Simulation summary

[SCAN+rVV10] MoPbO₄ (molybdenum lead oxide) (space group I4₁md, tetragonal) (remark: doubtful: it includes the strain energy of another functional's geometry): energy of formation = -1.72 eV per atom [experimental value: MoPbO4 (wulfenite, I41/a): formation enthalpy = -1051.9 kJ/mol (298.15 K)]
[DFT-PBEsol] CoNi4Al5 (space group C2/m): energy of formation = -0.65 eV per atom
[MACE-MPA-0 (machine-learned potential)] NdY₃S₆ (neodymium yttrium sulfide) (space group P2₁/m, monoclinic): energy of formation = -2.10 eV per atom
[DFT (r2SCAN)] V-Cr-Mo-Al compound V₆CrMo₃Al₂ (space group I4mm, tetragonal): energy of formation = -0.14 eV per atom
[DFT (LDA)] Ca3Ga4Si2 (space group C2/m) (remark: doubtful: it includes the strain energy of another functional's geometry): energy of formation = -0.51 eV per atom
[LAK] Hf₄NbVGe₄ (hafnium niobium vanadium germanide) (space group P4/m, tetragonal) (remark: doubtful: it includes the strain energy of another functional's geometry): energy of formation = -0.61 eV per atom
[r²SCAN+SOC] Nb-Rh compound Nb₃Rh (space group Fm3̄m, cubic): energy of formation = -0.24 eV per atom
[MACE-MPA-0 (machine-learned potential)] BaZn2O3 (space group Immm): energy of formation = -1.91 eV per atom